First-principles data

formula  case  theory  remark  result
amorphous ternary oxide containing gallium and zinc in a mole ratio of 1 to 5  Zn atom (bonded to 4 O at 1.94 to 2.07 Å), defect-free, quenched sample 1  LAK on r2SCAN geometries  such values missed their lab check; a learned potential made the glass  ⁶⁷Zn C_Q -16.8 MHz
gaseous [GeEt2]2  -  PBE0-D3(BJ)  -  magnitude of the dipole moment 0.01 D; energy of the highest-lying occupied molecular orbital -5.14 eV; theoretical H-L gap 3.63 eV; E_ZPE 688.4 kJ/mol; entropy at 298 K and standard pressure 552 J/(mol K); strongest infrared absorption peak, harmonic wavenumber 3036 1/cm
bare C54-TiSi2(001)  Cl atom (in Cl3Si; bonded to Si, and to Ti of the surface; one of 2 alike) of reacted SiCl4 (split into Cl3Si (on Si and Ti) and Cl (on Ti)), coverage 0.64 per nm²  r2SCAN+rVV10  the thin slab distorts; the surface is metastable, as it has a lower form; other products may be lower  Cl–Si bond length 2.15 Å; chlorine–titanium bond distance to the surface 2.71 Å; z coordinate relative to the highest non-hydrogen atom of the slab without adsorbate 2.6 Å
bare Cu(111)  (cyclopentadienyl)tris(dimethylamido)hafnium adsorbed on a full inhibitor layer of ethanethiol (bound by EtSH → C2H5S* + ½ H2; 6.1 per nm²), 1.48 nm² cell  rev-vdW-DF2//r2SCAN+rVV10  not checked against measurements  molecular adsorption energy (negative if bound) -0.46 eV
hydroxylated m-HfO2(-111) with terminal and bridging OH coverages of 2.3 and 2.3 nm⁻²  C atom (in C13H17HfO; bonded to 3 C and Hf; one of 2 alike) of the adsorbed product of the step O-H* + Hf(MeCp)2Me(OMe) → O-Hf(MeCp)2(OMe)* + CH4, coverage 0.76 per nm²  r2SCAN ΔSCF on r2SCAN+rVV10 geometries  not checked against measurements; the product may have lower forms  core-level C 1s binding-energy shift (relative to C bonded to 3 C and Hf in gaseous Hf(MeCp)2Me(OMe)) -0.05 eV; initial-state part of the C 1s shift (relative to C bonded to 3 C and Hf in gaseous Hf(MeCp)2Me(OMe)) 0.86 eV; final-state (screening) part of the C 1s shift (relative to C bonded to 3 C and Hf in gaseous Hf(MeCp)2Me(OMe)) -0.91 eV
pseudomorphic Ir on Cu(100)  -  DFT-PBEsol  the same calculation in r2SCAN+rVV10 missed its lab check on wetting  formation energy per atom of monolayer 1 relative to the unstrained bulk metal (negative = wetting) 0.81 eV; ΔEf (ML 2) per atom vs. unstrained bulk metal 0.41 eV; ΔEf (ML 3) per atom vs. unstrained bulk metal 0.33 eV; energy per unit area to cover the bare substrate with one monolayer taken from the bulk metal 2.05 J/m²; binding energy per atom of the first monolayer relative to free atoms (positive = bound) 7.56 eV; ΔE_bury per atom (first ML beneath one substrate layer) -0.19 eV
gas-phase dissociative electron attachment e⁻ + Ir(MeCp)(C2H4)2 → Ir(C2H4)2⁻ + MeCp  -  ωB97M-V//ωB97X-D3(BJ)  not checked against measurements  thermodynamic threshold (T = 0 K) 3.05 eV
OH-terminated MgO(111) with a bridging OH density of 13.1 nm⁻²  Cl atom (bonded to Si; one of 2 alike) of intact adsorbed SiCl4, coverage 1.09 per nm²  r2SCAN on r2SCAN+rVV10 geometries  a bond of the surface opens  Bader atomic charge q(Cl) in the electronic ground state -0.74 e; final-state partial charge on Cl from Bader analysis, including the charge of the core hole 0.01 e; gain in QTAIM electron population of the adsorbate due to the core hole (exaggerates the charge transfer) 0.12; spread of the Cl 2p3/2 initial-state shifts across like atoms (highest minus lowest) 0.11 eV